DFT results

## MgGa2C2 (space group P-6m2)
DFT (r2SCAN) results
atomic volume: 13.5 Å³ per atom

## orthorhombic In2Ga3As5 (space group Imm2), -2.4% biaxial strain in the (001) plane
DFT (LDA) results
atomic volume: 23.7 Å³ per atom